Simulation summary

amorphous InGaZnO4 surface carrying 6.9 × 10¹⁴ OH/cm², those unreacted O-H bonds that were held in place (5 per cell) around the step O-H* + SiH3(NiPr2) → O-SiH3* + HNiPr2, 1.2 nm² cell / finite-field PBEsol (remark: not checked against measurements; one small patch, and a learned potential made the glass; the product may have lower forms; each bond is taken as a local mode) / sum of the infrared intensities of their stretching vibrations after the step, for light polarized along the surface normal: 61 km/mol
hydroxylated m-ZrO2(-111) surface at a bridging OH coverage of 4.5 nm⁻², those unreacted O-H bonds that were held in place (3 per cell) around the step O-H* + O-HfCl3* → (O)2HfCl2* + HCl (earlier: HfCl4 binds at O-H and loses Cl as HCl), 1.3 nm² cell / finite-field PBEsol (remark: not checked against measurements; each bond is taken as a local mode) / sum of the infrared intensities of their stretching vibrations before the step, for light polarized along the surface normal: 38 km/mol
2×1-reconstructed (100) face of germanium with each row consisting of identically oriented OH–Ge–Ge–H dimers, those unreacted Ge-H bonds that were held in place (3 per cell) around the step O-H* + Hf(NMe2)4 → O-Hf(NMe2)3* + HNMe2, 1.3 nm² cell / finite-field PBEsol (remark: not checked against measurements; another conformer than in r2SCAN+rVV10; the product may have lower forms; each bond is taken as a local mode) / sum of the infrared intensities of their stretching vibrations after the step, for light polarized along the surface normal: 48 km/mol
amorphous HfO2 surface carrying 6.7 × 10¹⁴ OH/cm², those unreacted O-H bonds that were held in place (3 per cell) around the step O-H* + MoO2Cl2 → O-MoO2Cl* + HCl, 1.2 nm² cell / finite-field PBEsol (remark: not checked against measurements; one small patch, and a learned potential made the glass; the product may have lower forms; each bond is taken as a local mode) / sum of the infrared intensities of their stretching vibrations after the step, for light polarized along the surface normal: 354 km/mol
α-cristobalite SiO2(101) surface with 4.9 NH2/nm², those unreacted N-H bonds that were held in place (10 per cell) around the step N-H* + Hf(NEtMe)4 → N-Hf(NEtMe)3* + HNEtMe, 1.6 nm² cell / finite-field PBEsol (remark: not checked against measurements; one of several forms of this termination; each bond is taken as a local mode) / sum of the infrared intensities of their stretching vibrations before the step, for light polarized along the surface normal: 41 km/mol
cubic SiC(001)-2×1 (3C polytype), otherwise hydrogen-terminated, those unreacted Si-H bonds that were held in place (13 per cell) around the step C2H2(g) → C2H2* (at the two atoms of one dimer (bare Si and bare Si)), 1.5 nm² cell / finite-field PBEsol (remark: not checked against measurements; each bond is taken as a local mode) / sum of the infrared intensities of their stretching vibrations before the step, for light polarized along the surface normal: 124 km/mol
H-passivated Si0.5Ge0.5(100)-2×1 surface with one H atom per dimer atom, those unreacted Ge-H bonds that were held in place (2 per cell) around the step Si-H* + MoO2Cl2 → Si-MoO2Cl* + HCl, 1.2 nm² cell / finite-field PBEsol (remark: not checked against measurements; one random arrangement of the alloy; the product may have lower forms; each bond is taken as a local mode) / sum of the infrared intensities of their stretching vibrations after the step, for light polarized along the surface normal: 22 km/mol
H-saturated Si(100)-2×1 (two H per dimer, one on each Si), those unreacted Si-H bonds that were held in place (3 per cell) around the step Si-H* + MoCl5 → Si-MoCl4* + HCl, 1.2 nm² cell / finite-field PBEsol (remark: not checked against measurements; the product may have lower forms; each bond is taken as a local mode) / sum of the infrared intensities of their stretching vibrations after the step, for light polarized along the surface normal: 14 km/mol